{"compound": "InAlNSb", "space_group": "P3m1", "system": "neutral missing nitrogen atom (next to 1 Al), supercell of 32 atoms", "method": "r²SCAN", "N(E) within ~0.4 eV of E_F [states/eV per atom]": 0.199}
{"compound": "HfTi3Ga2", "space_group": "Pmc21", "system": "neutral Ga vacancy (next to 1 Hf and 8 Ti), 24-atom cell, from the pure elements", "method": "HSE06", "remark": "doubtful: it includes the strain energy of another functional's geometry", "ΔE_f [eV]": 2.88}
{"compound": "Hf2Si", "space_group": "P-62m", "method": "PBEsol", "V/N [Å3/atom]": 18.5}
{"compound": "Ti3Mn8Ga", "space_group": "P3m1", "system": "Mg substituting for Ti (next to 12 Mn and 4 Ti), 1 in 9", "method": "MS-B86bl", "N(E) within ~0.4 eV of E_F [states/eV per atom]": 1.028}